{"compound": "ScBiIn2O6", "space_group": "P-6m2, hexagonal", "method": "HSE06", "calculated band-gap energy [eV]": 2.1}
{"compound": "Ca3Ag2Ga", "space_group": "P4/mmm, tetragonal", "system": "(100) biaxial strain, ε = -1%", "method": "HISS", "calculated band-gap energy [eV]": 0.0}
{"compound": "Li7Ga", "space_group": "P-1, triclinic", "method": "PBEsol", "calculated band-gap energy [eV]": 0.0}
{"compound": "NbWMoSe6", "space_group": "Cm, monoclinic", "system": "(010) biaxial strain, ε = -3%", "method": "HSE06+D3(BJ)", "calculated band-gap energy [eV]": 0.0}
{"compound": "Nb3Mo3PbGe", "space_group": "R3", "system": "+3% uniaxial strain along [0001]", "method": "HSE06", "calculated band-gap energy [eV]": 0.0}
{"compound": "LaY3Co2In2", "space_group": "Cm, monoclinic", "method": "r2SCAN", "calculated band-gap energy [eV]": 0.0}
{"compound": "ReB3", "space_group": "R-3m, rhombohedral", "method": "HSE06", "calculated band-gap energy [eV]": 0.0}
{"compound": "Ta2In2C", "space_group": "R-3m, rhombohedral", "method": "r²SCAN+SOC", "calculated band-gap energy [eV]": 0.0}
{"compound": "CuInSi2O6", "space_group": "R3, rhombohedral", "method": "PBEsol", "calculated band-gap energy [eV]": 0.3}
{"compound": "MnNb2O6", "space_group": "P4_2/mnm, tetragonal", "method": "HSE06", "calculated band-gap energy [eV]": 2.3}
{"compound": "ScNbRuIn", "space_group": "P4mm, tetragonal", "system": "+0.8% axial strain in the [100] direction", "method": "r2SCAN", "calculated band-gap energy [eV]": 0.0}
{"compound": "Al5PAs3Sb", "space_group": "Imm2", "system": "Imm2 order with 40% unlike pairs", "method": "HSE06", "calculated band-gap energy [eV]": 1.7}
{"compound": "Ce2AgAuSi2", "space_group": "P3m1, trigonal", "method": "mBEEF", "calculated band-gap energy [eV]": 0.0}
{"compound": "PtNiGe2", "space_group": "Pm, monoclinic", "method": "WC", "calculated band-gap energy [eV]": 0.0}
{"compound": "PbMg3SeTe3", "space_group": "Pmm2", "method": "PBEsol+D3(BJ)", "calculated band-gap energy [eV]": 1.3}
{"compound": "Y2ZnSnO6", "space_group": "C2/m, monoclinic", "method": "HSE06", "calculated band-gap energy [eV]": 4.3}
{"compound": "KNaThCl6", "space_group": "Cm, monoclinic", "system": "lattice fixed to that of KNaPuCl6", "method": "PBEsol", "calculated band-gap energy [eV]": 4.9}
{"compound": "VRu2Zn", "space_group": "Fm-3m, cubic", "method": "HSEsol", "calculated band-gap energy [eV]": 0.0}
{"compound": "Hg2GaBi5", "space_group": "Cm, monoclinic", "method": "PBEsol", "calculated band-gap energy [eV]": 0.0}
{"compound": "IrSn2", "space_group": "Fm-3m", "system": "-1.5% biaxial strain in the (110) plane", "method": "HSE12s", "calculated band-gap energy [eV]": 0.0, "measured": "unstrained IrSn2 (Fm-3m): band gap = 0 eV (a metal, no gap)"}
{"compound": "ordered Ta0.5Nb0.5Te4", "space_group": "P422, tetragonal", "method": "LDA", "calculated band-gap energy [eV]": 0.0}
{"compound": "eta-Mn3N2", "system": "ferromagnetic", "method": "PBEsol", "calculated band-gap energy [eV]": 0.0}
{"compound": "Ba2Al3GaSe8", "space_group": "Pm, monoclinic", "method": "N12", "calculated band-gap energy [eV]": 2.8}
{"compound": "Ag2ZnGeSe2Te2", "space_group": "P1, triclinic", "method": "r2SCAN", "calculated band-gap energy [eV]": 0.0}
{"compound": "LiCa5Cd5Sn", "space_group": "Imm2, orthorhombic", "method": "HSE06", "calculated band-gap energy [eV]": 0.0}
{"compound": "Al6MoO12", "space_group": "R-3", "method": "HSE06", "calculated band-gap energy [eV]": 3.9}
{"compound": "ZrSiC2", "space_group": "R3m", "method": "rev-vdW-DF2", "calculated band-gap energy [eV]": 0.0}
{"compound": "La2TaNbO8", "space_group": "C2", "system": "+1.6% biaxial strain in the (100) plane", "method": "evGW0@r²SCAN", "calculated band-gap energy [eV]": 6.1}
{"compound": "Ni3Si", "space_group": "Pm-3m", "system": "+2% biaxial strain in the (110) plane", "method": "LDA", "calculated band-gap energy [eV]": 0.0, "measured": "unstrained Ni3Si (Pm-3m): band gap = 0 eV (metallic, no gap)"}
{"compound": "Rb2CaSe2O8", "space_group": "R-3m, rhombohedral", "system": "(0001) biaxial strain, ε = -1.5%", "method": "r2SCAN", "calculated band-gap energy [eV]": 4.6}
{"compound": "C8H6N2O2S4", "space_group": "P-1, triclinic", "system": "P = 1 GPa", "method": "rVV10", "calculated band-gap energy [eV]": 0.9}
{"compound": "AlSb", "space_group": "F-43m, cubic", "method": "r2SCAN", "calculated band-gap energy [eV]": 1.5, "measured": "band gap = 1.6 eV (300 K)"}